First-principles data

- RhPt3 (space group R-3m, No. 166), (11-20) surface plane, thickness t = 6.9 Å: DFT (PBEsol) work function φ 5.10 eV
- Pd3Au (space group I4/mmm), (100) surface, 3.9 Å film: DFT-LDA work function φ 5.68 eV
- WInO4 (space group Cmmm, No. 65), (010) surface plane, thickness t = 7.0 Å: r²SCAN+rVV10 work function φ 4.57 eV
- YNiZn3 (space group P21/m, No. 11), (010) surface plane, thickness t = 8.0 Å: HSE06 hybrid DFT work function φ 3.69 eV
- YAl (space group Cmcm, No. 63), (001) surface plane, thickness t = 11.0 Å: HSE06 hybrid DFT work function φ 3.48 eV
- Sr2PtIn6 (space group P-3m1, No. 164), (10-10) surface plane, thickness t = 11.4 Å: HSE06 hybrid DFT work function φ 3.12 eV
- NbPdTe2 (space group P21/c, No. 14), nanosheet, layer count 2: rVV10 work function φ 4.63 eV
- Mg2AuAg, slab cut parallel to the (110) plane, film thickness ~9 Å: PBEsol+SOC (remark: doubtful) work function φ 4.08 eV
- Nb4AlC2As (space group P-6m2), (11-20) surface, 4.8 Å film: r²SCAN+D3(BJ) work function φ 3.85 eV
- YCo2BGe (space group I4mm), (100) surface, 3.7 Å film: DFT (PBEsol) work function φ 3.93 eV
- ordered W0.8Mo0.2 (space group I4/m, No. 87), (100) surface plane, thickness t = 7.0 Å: DFT (PBEsol) work function φ 4.36 eV
- MgPd3Cu2, slab cut parallel to the (10-10) plane, approx. thickness: 7 Å, orientation: {211} (parent cubic basis), substitution: Ni for outermost Cu: DFT (PBEsol) work function φ 4.97 eV
- Ti2Ni2Al (space group P4/mbm, No. 127), (100) surface plane, thickness t = 10.1 Å: vdW-DF-cx work function φ 3.44 eV
- MgIn4Ga4 (space group I4/mmm, No. 139), (001) surface plane, thickness t = 7.1 Å: GAM work function φ 3.73 eV
- WSe2 (tungsten(IV) selenide), indium at the tungsten position (In_{W}) in a sheet, 1 of 12 replaced: DFT-LDA (remark: doubtful) work function φ 5.32 eV
- Au4Si (space group I-42m, No. 121), (110) surface plane, thickness t = 15.9 Å: HSE06 hybrid DFT work function φ 4.38 eV
- Fe2Co2Ni (space group I4mm, No. 107), (100) surface plane, thickness t = 6.1 Å: HSEsol (remark: doubtful: the run may have ended in a false, metastable or unconverged electronic or spin state) work function φ 4.04 eV
- CaIrO3 (space group Pnma), (001) surface, 10.5 Å film: DFT (PBEsol) work function φ 4.51 eV
- Au2AgIn (space group I-4m2, No. 119), (100) surface plane, thickness t = 8.2 Å: HSE06 hybrid DFT work function φ 4.37 eV
- La2Ni3Si2, (001) film, about 12 Å thick (on the ordered crystal's own axes), with Pd for the outermost Ni: HSE06 hybrid DFT work function φ 3.75 eV
- Ba7Sr4Ca, slab cut parallel to the (10-10) plane, about 12 Å thick, orientation given in the ordered crystal's axes, with potassium in place of the outermost barium: DFT (PBEsol) work function φ 2.36 eV
- IrRh2Pt (space group P4/mmm, No. 123), (110) surface plane, thickness t = 7.6 Å: HSE06 hybrid DFT work function φ 5.45 eV
- EuPd3, slab cut parallel to the (111) plane, ~7 Å thick, outermost Eu replaced by La: PBEsol+U work function φ 3.66 eV
- FeCo4Ge, slab cut parallel to the (100) plane, about 15 Å thick, orientation given in the ordered crystal's axes, with iridium in place of the outermost cobalt: r2SCAN meta-GGA (remark: doubtful) work function φ 5.09 eV
- Ba5Mg4In4 (space group C2/m, No. 12), (101) surface plane, thickness t = 9.4 Å: r2SCAN meta-GGA (remark: doubtful: the cells may differ in a second way, such as a distortion that only some of them made, so their differences needn't come from the stated change) work function φ 2.25 eV
- Ag4In (space group R-3m, No. 166), (10-11) surface plane, thickness t = 7.7 Å: mBEEF work function φ 4.10 eV
- HfCuGe2 (space group P4/nmm, No. 129), (100) surface plane, thickness t = 9.4 Å: r²SCAN+SOC work function φ 4.50 eV
- CrP2 (chromium diphosphide) (space group C2/m, No. 12), (100) surface plane, thickness t = 14.1 Å: OFR2 work function φ 4.53 eV
- ScAu2Zn2Ga (space group P-3m1), (11-20) surface, 8.9 Å film: r2SCAN meta-GGA work function φ 4.27 eV
- Pd3AuBi2Sb6 (space group R-3, No. 148), (0001) surface plane, thickness t = 3.7 Å: HSE06 hybrid DFT work function φ 4.21 eV
- La7Bi3N2 (space group Cmmm), (100) surface, 7.7 Å film: HISS work function φ 2.63 eV
- La2Y3 (space group R-3m, No. 166), (11-20) surface plane, thickness t = 7.2 Å: HSE06 hybrid DFT work function φ 2.92 eV